[PBE] monoclinic Ba₄InNbO₈ [No. 12], (100) in-plane biaxial strain of +3%, no out-of-plane cell relaxation: total energy per atom referenced to zero strain = 18.11 meV atom⁻¹, mean biaxial stress (tension positive) = 5.526 GPa
[PBE0] wurtzite AlSb [P63mc]: calculated direct band gap = 2.195 eV; vs measured: AlSb (zincblende, F-43m): smallest direct gap 2.22 eV (298 K, electroreflectance)
[PBE+D3(BJ)] monoclinic ordered ReS₁.₂₅Te₀.₇₅ [No. 6]: density ρ = 8.996 g cm⁻³, mean nearest-neighbour distance = 2.460 Å, unit cell dimension a = 5.890 Å, cell length b = 3.131 Å, cell parameter along the c axis = 12.90 Å, β (conventional cell) = 92.46 degrees
[LDA] monoclinic ordered Sc₀.₅In₀.₅N [No. 12] (remark: doubtful): m_e* = 0.42 mₑ
[rev-vdW-DF2] tetragonal Bi₂CoNiO₆ [No. 99], -1% strain applied along the [001] axis: total magnetic moment per atom = 0.14 Bohr magnetons per atom
[B3LYP+D3(BJ)] monoclinic ordered In₀.₃₇₅Al₀.₆₂₅Sb [No. 8]: calculated direct band gap = 1.746 eV
[MACE-MPA-0 (machine-learned potential)] tetragonal In₃P₂Sb [No. 119], lattice fixed to that of In₃As₂Sb: c44 = 27.21 GPa, Poisson's ratio ν_H in the Hill approximation = 0.270, speed of sound (longitudinal, polycrystalline) = 3.840 km s⁻¹, shear sound speed (polycrystalline) = 2.156 km s⁻¹, Debye temperature from elastic constants = 225.4 K
[r2SCAN] HfZrNb2O8 [Amm2]: d_max from Hf to its first coordination shell = 2.380 Å
[PET-MAD-S 1.6 (machine-learned potential)] trigonal ordered Sn₀.₅Si₀.₁₂₅Ge₀.₃₇₅ [No. 156], -1.5% isotropic strain within the (0001) plane: mean atomic volume = 28.1 A^3/atom
[r2SCAN] L12 Fe₃Pt: formation energy = -0.16 eV per atom
[MACE-MPA-0 (machine-learned potential)] hexagonal NaNbNCl [No. 187]: formation energy = -0.65 eV per atom
[r2SCAN] hexagonal ordered Ge₀.₅Si₀.₅O₂ [No. 186]: calculated E_g = 5.13 eV